Simulation summary

compound & case & functional & remark & quadrupole coupling C_Q of ¹¹⁵In [MHz] & field-gradient asymmetry η \\
\hline
non-crystalline InGaZnO$_{4}$ formed by cooling at 3 kelvin per picosecond & In atom (bonded to 5 O; 2.72 Å from the defect) at an O vacancy (charge 0; the missing O was bonded to 3 In and 1 Zn; nearest metals In at 1.4 Å, In at 2.0 Å, In at 2.7 Å, Zn at 2.7 Å and Ga at 3.1 Å) & r²SCAN & such values missed their lab check, which had only other elements; a learned potential made the glass; it may ionize in a larger cell & 195 & 0.10 \\